| compound | system | functional | remark | quadrupole coupling C_Q of ¹⁷O [MHz] |
|---|---|---|---|---|
| a-InGaZnO₄ model prepared by cooling at 3 K/ps | O atom (bonded to 1 In, 1 Ga and 1 Zn; 3.64 Å from the defect) at an O vacancy (charge +2; the missing O was bonded to 2 In, 1 Ga and 1 Zn; nearest metals In at 2.4 Å, In at 2.5 Å, Zn at 2.5 Å, Ga at 2.9 Å and Ga at 3.4 Å) | LAK on r²SCAN geometries | such values missed their lab check; a learned potential made the glass | 4.12 |